First-principles data

When the complex formed by a substitutional tin impurity and a substitutional gold impurity (Sn_Si–Au_Si) in Si (charge +1, spin 1, about C3v symmetry, nucleus: Au with 3 Si at 2.42 Å and 1 Sn at 2.70 Å, part of the defect and with the most spin) is calculated with HSE06 (remark: the ground state is unsure), the atomic spin population (Voronoi partitioning) is 0.317 electrons, the l = 0 projected spin population in the atom's PAW sphere is -0.005 electrons, the p-orbital spin population in the atom's PAW sphere is 0.168 electrons and the integrated d spin density inside the atomic PAW sphere is 0.046 electrons.
We ran rev-vdW-DF2 on the reaction Ir(CH2CHCHCH2)(Cp)* → Ir(CH2CHCHCH2)* + (Cp)* on Ir(211) precovered with 7.7 O per nm² (1.82 nm² cell) (remark: the barrier may be too high, as the path starts above the reactants' lowest state; DFT didn't follow the whole path) and found that its r(Ir···C) of the scissile bond in the transition structure is 2.16 Å, its transition-state imaginary-mode wavenumber with immobile slab atoms, sign dropped is 122 cm-1, its net Bader charge of the adsorbate at the transition state is 0.21 e and its ZPE correction to Ea,fwd is -0.09 eV.
When a 3-atom Al cluster on β-Si3N4(10-10) with 4.5 NH2 and 4.5 NH per nm² (lowest form found, unreacted with the surface) is calculated with r²SCAN+rVV10 (remark: this method missed its lab check; the flat form isn't level), the excess energy per atom relative to the bulk metal is 1.48 eV and the Eb = (E_slab + n E_atom − E_cluster/slab)/n is 2.26 eV.
When a 5-atom Co cluster on bare CoSi2(111), ending in a Si-Co-Si trilayer (best structure from the search, no reaction with the substrate) is calculated with r²SCAN+rVV10 (remark: this method missed its lab check; the flat form isn't level), the energy gain per atom on clustering of isolated adatoms (positive if clustering is favourable) is -0.76 eV, the E_(N−1) + E1 − EN (adsorbed clusters and isolated adatom) is -1.73 eV, the Eb = (E_slab + n E_atom − E_cluster/slab)/n is 4.76 eV and the binding energy relative to separate adsorbed clusters of 3 and 2 atoms (positive if bound) is -0.40 eV.
When a single Al atom adsorbed on Ru(0001) at a biaxial strain of −1.5% is calculated with transition-state theory on PBEsol with r²SCAN+rVV10's prefactor (remark: not checked against measurements; only a scale, as the barrier is under 3 kT), the site-to-site jump frequency per path along the easiest direction at 400 °C is 2.6e+11 s⁻¹.
We ran r²SCAN+rVV10//rev-vdW-DF2 on the reaction Al(iPr-amd)(CH3)* → Al(CH3)* + iPr-amd* on Co(0001) (iPr-amd: N,N'-diisopropylacetamidinate) (remark: this method puts whole depositions too far uphill) and found that its surface reaction energy ΔE, each adsorbate in its own cell is 0.10 eV.
We ran HSE06 on r²SCAN geometries on an O atom (bonded to 1 Ga and 3 Zn; 2.63 Å from the defect) at interstitial H (charge -1; as H on metal; nearest metals Zn at 1.7 Å, Zn at 1.7 Å, Zn at 2.6 Å, Ga at 2.7 Å and Zn at 2.7 Å) in amorphous gallium zinc oxide with an atomic Ga:Zn ratio of 1:2 (remark: such values missed their lab check; a learned potential made the glass; usually not the lowest form at this charge; the sign means little, as η is near 1) and found that its ¹⁷O quadrupolar coupling constant C_Q is -2.17 MHz.
We ran r²SCAN+rVV10 on the band of the Ga-O stretch of OH bonded to two Ga (the higher in wavenumber of 2 such; one mode per cell) at the reacting site after the step O-GaMe2* + H2O → O-GaMe(OH)* + CH4 (earlier: GaMe3 binds at O-H and loses Me as CH4) on a-InGaZnO4 with 6.9 surface OH sites per nm² (1.2 nm² supercell) (remark: not checked against measurements; one small patch, and a learned potential made the glass; the product may have lower forms) and found that its IR intensity per cell with the field normal to the surface is 0.5 km/mol.
We ran optB88-vdW//rev-vdW-DF2 on CH3CH surface species on a NiAl(100) slab with aluminum termination (remark: the same calculation in rev-vdW-DF2 missed its lab check) and found that its E_f (vs. CH4(g), H2(g)) is 0.71 eV.
We ran HISS on V_Al near the interfaces of Si3N4 on polar-terminated Al0.25Ga0.75N (5.8 Å into the Al0.25Ga0.75N from interface 1, the metal face, (0001), of Al0.25Ga0.75N against Si3N4, site bonded to 4 N) (remark: one site in one model; the same calculation in HSE06 missed its lab check) and found that its 0/-1 CTL relative to the Al0.25Ga0.75N VBM is 1.78 eV, its -1/-2 CTL relative to the Al0.25Ga0.75N VBM is 2.35 eV and its -2/-3 CTL relative to the Al0.25Ga0.75N VBM is 2.84 eV.
We ran rev-vdW-DF2 with HSE06 band edges on a tin atom occupying a selenium lattice site (Sn_Se) in ordered ZnSe0.25S0.75 [P-43m] (ordered alloy, elemental reference states for all atomic chemical potentials) (remark: not checked against measurements) and found that its energy of defect formation with the Fermi level at the gap centre is 4.21 eV and its thermodynamically stable charge state at EF = E_VBM + Eg/2 is 0.00 e.
When gaseous OBr2 (name: oxygen dibromide) is calculated with G0W0@ωB97X-D3(BJ)//ωB97X-D3(BJ), the binding energy of occupied level 7, counted from the highest, with levels of like energy grouped is 16.4 eV.
When an O vacancy near an interface of the Hf0.5Zr0.5O2/SiO2/Si(001) stack (1.1 Å into the amorphous Hf0.5Zr0.5O2 from interface 2, the first interface of SiO2 with Hf0.5Zr0.5O2, at a site bonded to 1 Hf + 2 Zr, Fermi level at the VBM of Si, against O2 molecules) is calculated with HSE06 (remark: one site in one model; not converged with the cell's size; a lower structure may be missing; not checked against measurements), the formation energy (q = +2) is 4.68 eV.
We ran RPBE on r²SCAN+rVV10 geometries on the short-circuited W(110)/Pca2_1-Hf0.5Zr0.5O2(001)/W(110) heterostructure (8 cation planes thick, ordered alloy, bcc W strained to fit the film, single domain, polarization counted from cubic fluorite, with Ge in place of all the outermost cations at its top interface, polarized toward the top interface) (remark: not checked against measurements; an interface reacted) and found that its out-of-plane electric field in the film (negative when opposite to the polarization) is -0.4 MV/cm.
When the reaction Ni(CH2CHCH2)(Cp)* → Ni(CH2CHCH2)* + (Cp)* on Ni-terminated δ-Ni2Si(100) (axes b < a < c) precovered with 1.9 CH2CHCH2 per nm² (1.05 nm² surface supercell) is calculated with r²SCAN+rVV10//rev-vdW-DF2 (remark: the same calculation in rev-vdW-DF2 missed its lab check on clean surfaces' barriers; the layer rearranges into a higher form than its reference, and a lower one may exist), the TS energy vs. gas-phase reactant is -2.05 eV.
We ran HSE06 ΔSCF on r²SCAN geometries on the complex formed by a nitrogen atom occupying an oxygen lattice site and an aluminum atom occupying a lanthanum lattice site (N_O–Al_La) in A-type La2O3 (charge -1, on the O site with 4 La at 2.37 to 2.45 Å, atom: O with 1 Al at 1.82 Å and 3 La at 2.52 to 2.61 Å, 1.8 Å from the defect) (remark: such values missed their lab check) and found that its O 1s binding energy shift with respect to the corresponding site in the pristine bulk is 0.17 eV and its O 1s BE shift referenced to the mean over O sites in the pristine host is 0.30 eV.
We ran r²SCAN+rVV10 on the reaction O-Ti(C5Me5)(OMe)2* + H2O → O-Ti(C5Me5)(OH)(OMe)* + MeOH (co-reactant's ligand exchange; following O-H* + Ti(C5Me5)(OMe)3 → O-Ti(C5Me5)(OMe)2* + MeOH; the grafted Ti is bonded to one O of the surface) on anatase TiO2(001) with a terminal hydroxyl coverage of 4.7 OH/nm² (surface cell area 1.28 nm²) (remark: not checked against measurements) and found that its adsorption energy prior to reaction, negative for binding is -0.90 eV, its reaction energy after desorption of the gaseous product, relative to the separated reactants is 0.01 eV, its reaction energy from separated reactants to adsorbed products, before desorption is -0.28 eV and its desorption energy E_des (gaseous product) is 0.29 eV.
We ran ωB97M-V/SMD//B3LYP-D4 on the second intermediate in the aqueous cleavage of the Si-H bond of SiF3-H by HF2⁻ with NH4⁺ (3 further explicit waters, etchant at 1 mol/L, its parts already together, associative path; at this point: adduct) and found that its bond order (Wiberg) of the Si–H linkage to the departing fragment is 0.79, its charge of the central Si in Knizia's intrinsic atomic orbital scheme is 1.74 e, its IAO atomic charge on the departing H atom is -0.30 e and its WBI of the newly formed Si–O bond is 0.34.
When the reaction Ni(Me-amd)* → Ni* + Me-amd* on Ni/Si-terminated NiSi(010) (axes b < a < c) (Me-amd: N,N'-dimethylacetamidinate) is calculated with optB88-vdW//rev-vdW-DF2 (remark: this method puts whole depositions too far uphill), the surface reaction energy ΔE, each adsorbate in its own cell is -0.26 eV.
When a boron atom occupying an indium lattice site (B_In) in cubic In2O3 (B displaced from the C2 In site on relaxation, q = +2, without phonon-carrier scattering, 1×10²⁰ defects/cm³) is calculated with PBEsol (partly with r²SCAN force constants) + T-matrix and Boltzmann transport (remark: the same calculation in r2SCAN missed its lab check on dopants that give free carriers; the defect's scattering is probably a little low), the mean phonon-defect scattering rate τ⁻¹ at 0.5 THz from the force-constant perturbation VK alone is 0.15 ns⁻¹, the mean phonon-defect scattering rate τ⁻¹ at 1 THz from the force-constant perturbation VK alone is 2.8 ns⁻¹, the mean phonon-defect scattering rate τ⁻¹ at 1.5 THz from the force-constant perturbation VK alone is 20 ns⁻¹, the mean phonon-defect scattering rate τ⁻¹ at 2 THz from the force-constant perturbation VK alone is 82 ns⁻¹, the mean phonon-defect scattering rate τ⁻¹ at 3 THz from the force-constant perturbation VK alone is 130 ns⁻¹ and the mean phonon-defect scattering rate τ⁻¹ at 4 THz from the force-constant perturbation VK alone is 120 ns⁻¹.
We ran rev-vdW-DF2//r²SCAN+rVV10 on the ligand transfer F* + Al(C2H5)3 → C2H5* + AlF(C2H5)2, which hands C2H5 to a top Al atom (originally bonded to 2 O and 2 F) on fluorinated α-Al2O3(0001), with 10.2 F per nm² (1.37 nm² cell) (remark: not checked against measurements; the starting site has a lower form) and found that its most strongly bound state energy found, relative to the isolated reactants is -2.32 eV and its ΔE (most strongly bound state found → separated products) is 1.78 eV.
When an O atom (bonded to 3 In and 1 Zn; to 4 In without the defect; 3.87 Å from the defect) at interstitial H (charge +1; as a hydroxyl; nearest metals Zn at 2.5 Å, In at 2.8 Å, In at 2.9 Å, In at 2.9 Å and In at 3.0 Å) in amorphous oxide with a metal composition of In:Ga:Zn = 10:1:1 is calculated with r2SCAN (remark: such values missed their lab check; a learned potential made the glass), the ¹⁷O quadrupolar coupling constant C_Q is -2.27 MHz and the asymmetry parameter η of the electric field gradient tensor is 0.40.
We ran r2SCAN on vacancy-mediated migration of beryllium in Mo [Im-3m] (occupying the Mo lattice site, associated with a missing Mo atom) and found that its Bader charge on Be at the saddle point is 0.70 e, its μ(Be) at the transition state is 0 μ_B, its relaxation volume at the saddle point is -11.2 Å³ and its minimum Be-Mo distance at the transition state is 2.67 Å.
When the etch step *GaF + HCl(g) → *GaF-Cl + H (on 1 N), where Cl is shared with Ga (HCl splitting its H-Cl bond) on GaN(0001) with three F for every four top Ga atoms (site with one Ga atom initially bonded to one F (1.77 Å) and three N (1.95, 1.97, 1.97 Å), 1.05 nm² surface cell) is calculated with r²SCAN+rVV10 (remark: other bonds change too; the polar slab has an unscreened field), the reaction ZPE change, ΔZPE_rxn (product minus separated reactants) is 0.16 eV.
When the band of the bend of OH bonded to Si (mixed with the Si-O stretch of OH bonded to Si; 2 modes per cell) at the reacting site before the step O-SiMe3* + MgCp2 → O-Mg(C5H5)* + Si(C5H5)Me3 (earlier: SiMe3(NMe2) binds at O-H and loses NMe2 as HNMe2) on α-cristobalite SiO2(101) with 4.9 single silanols per nm² (1.6 nm² cell) is calculated with r²SCAN+rVV10, the proportion of the band due to the named motion is 43 %.
When an In atom (bonded to 5 O; to 6 O without the defect; 2.50 Å from the defect) at an O vacancy (charge 0; the missing O was bonded to 2 In and 2 Ga; nearest metals Ga at 1.7 Å, In at 2.3 Å, Ga at 2.4 Å, In at 2.5 Å and Ga at 3.5 Å) in amorphous indium gallium oxide with an atomic In:Ga ratio of 3:1 is calculated with LAK on r²SCAN geometries (remark: such values missed their lab check, which had only other elements; a learned potential made the glass; the structure isn't a minimum in HSE06; it may ionize in a larger cell), the ¹¹⁵In C_Q is -248 MHz.
When the complex formed by a zinc atom occupying a tin lattice site and a nitrogen atom occupying an oxygen lattice site (Zn_Sn–N_O) in rutile SnO2 [P4_2/mnm] (defect charge +2, C1 point symmetry) is calculated with r2SCAN, the average N–O bond length over 2 bonds to the defect N is 1.372 Å and the total spin moment m_spin is 1 μ_B.
When one Re atom on free-standing monolayer 1T-SnS2 with one S vacancy in the upper face (where it lands from below) is calculated with r²SCAN+rVV10, the Bader effective charge of Re, positive for electron loss is 0.89 e, the shortest Re–S distance d_min is 2.19 Å and the shortest Re–Sn distance d_min is 2.70 Å.
When the F⁻-induced scission of the Hf–O bond of Hf(OSiH3)2(OH)-OSiH3 (a model cluster for Hf silicate) in water (plus 3 explicit H2O, etchant conc. 1 M, route beginning with attachment of the incoming group to the metal) is calculated with r²SCAN-D4/SMD//B3LYP-D4 (remark: this method missed its lab check; includes the metal's uptake of water; the metal may hold too few waters; forms with a further bridge, which can be much lower, were left out), the ΔG(separated reactants → reactant complex) at 25 °C is -40.7 kJ/mol, the Gibbs free energy of the first transition state (Hf-F bond formation) relative to the separated reactants at 25 °C is -6.2 kJ/mol, the free energy of intermediate 1 (bond not yet cleaved, new ligand other than water bound to the metal) at 25 °C with respect to the separated reactants is -73.1 kJ/mol, the G_rel of the 2nd TS (2 H transfers, T = 25 °C, zero at isolated reactants) is -44.6 kJ/mol, the second-intermediate free energy referenced to the free reactants (bond not yet broken, entering group other than water bonded to the metal, 25 °C) is -41.6 kJ/mol and the relative Gibbs energy of TS3 (Hf-O scission, 25 °C, separated reactants = 0) is -13.0 kJ/mol.
We ran r2SCAN on Be [P6_3/mmc] (under [2-1-10] uniaxial tensile stress) and found that its transverse strain perpendicular to the loading direction and to [0001] at 13.8% tensile strain is -3.8 % and its transverse strain perpendicular to the loading direction and to [0001] at 14.4% tensile strain is -4.3 %.
When boron at an interstitial site (B_i) in Ti2N [P4_2/mnm] (P_B2H6 = P_H2 = 1 bar, solid solution only, compounds not considered) is calculated with PBEsol on rescaled r²SCAN geometries (remark: not checked against measurements; beyond the dilute limit, so only a formal value), the log10 of the equilibrium concentration of dissolved B in atoms per host atom at 100 °C is -0.8, the log10 of the equilibrium concentration of dissolved B in atoms per host atom at 400 °C is 1.8 and the log10 of the equilibrium concentration of dissolved B in atoms per host atom at 800 °C is 3.2.
When the complex formed by an yttrium-site vacancy and a fluorine atom occupying an oxygen lattice site (V_Y–F_O) in bixbyite Y2O3 (charge -1, spin 1/2, on the Y site with 6 O at a mean 2.28 Å, about C1 symmetry, nucleus: Y with 6 O at 2.11 to 2.40 Å, 2.4 Å from the atom with the most spin) is calculated with DD-PBE0 on HSE06 geometries (remark: this charge is never the stable one), the atomic spin population (Voronoi partitioning) is -0.005 electrons.